Calculated properties

| formula | space group | system | functional | remark | work function φ [eV] |
|---|---|---|---|---|---|
| RuNi2Cu2Al5 | P4/mmm | (110) surface, 6.3 Å film | DFT-PBEsol | - | 4.7 |
| ScRh3 | Pm-3m | (311) surface, 5.8 Å film | DFT-HSE06 | - | 4.0 |
| Ga5Ge | No. 65 | (010) surface plane, 11.9 Å thick film | DFT-r2SCAN | - | 4.4 |
| PdPt3 | No. 194 | (0001) surface plane, 4.6 Å thick film | DFT-r2SCAN | - | 5.5 |
| MgTaRh2 | P4/mmm | (110) surface, 8.6 Å film | HSEsol+SOC | - | 4.6 |
| In2SnTeO8 | Cmmm | (100) surface, 10.0 Å film | DFT (LDA) | - | 7.5 |
| Hf2IrTa | No. 123 | (110) surface plane, 4.6 Å thick film | DFT-r2SCAN | - | 4.1 |
| CoPtZr4 | No. 124 | (101) surface plane, 4.1 Å thick film | DFT-r2SCAN | - | 3.5 |
| Mn3TaTi2 | No. 123 | (110) surface plane, 6.3 Å thick film | WC | doubtful | 4.2 |
| Ir8Co | I4/mmm | (100) surface, 12.1 Å film | DFT-PBEsol | - | 5.0 |
| Ti2Rh | I4/mmm | (001) surface, 19.4 Å film | DFT-r2SCAN | - | 4.2 |
| Nb5Cr | Cmmm | (010) surface, 20.0 Å film | rVV10 | doubtful: the k-mesh, or the interpolation on it, may be too coarse | 4.7 |
| CaN3Ti2 | No. 71 | (010) surface plane, 6.2 Å thick film | DFT (LDA) | - | 2.9 |
| Rh5W4Zn | No. 123 | (110) surface plane, 5.8 Å thick film | DFT-HSE06 | - | 4.6 |
| Ti2TaNb8 | - | (001) film, about 12 Å thick (on the ordered crystal's own axes), with V for the outermost Nb | DFT-PBEsol | - | 3.9 |
| As3Se4 | - | 2D sheet | GAM | - | 4.3 |